Formula; Symmetry; Case; Functional; Result
Ta2CuAl5; P4/mmm; Au substituting for Cu, 1 in 4; vdW-DF2; density of electronic states g(E) within roughly 0.4 eV on either side of the Fermi level 0.548 states/eV per atom
Mg₄HfZrPb₂; P4/mmm; -; rev-vdW-DF2; density of electronic states g(E) within roughly 0.4 eV on either side of the Fermi level 0.509 states/eV per atom
AgVF6; R-3; neutral F vacancy, 32-atom cell, from the pure elements; PBEsol; formation energy 3.04 eV
ilmenite-type ZnGeO₃; -; Co at the Zn position, 1 in 8; r2SCAN+rVV10; "calculated maximum gap around the Fermi energy 1.673 eV; calculated E_LUMO − E_HOMO 1.673 eV"